{"compound": "clean Rh(111) surface", "system": "surface Rh atom (bonded to 9 Rh, and to 2 C of the adsorbate; 0.2 Å above the adsorbate-free surface's top heavy atom; one of 2 alike) beside reacted RuCp2 (split into C5H5Ru (on Rh) and C5H5 (on Rh)), coverage = 1.01/nm2", "method": "PBEsol ΔSCF on r2SCAN+rVV10 geometries", "remark": "its lab check passed, but had no case like this; other products may be lower", "Rh 3d5/2 BE (vs. E_F, one-point calibration to experiment) [eV]": 307.17, "binding energy offset of the rhodium 3d5/2 photoemission peak from the substrate's own peak [eV]": -0.04}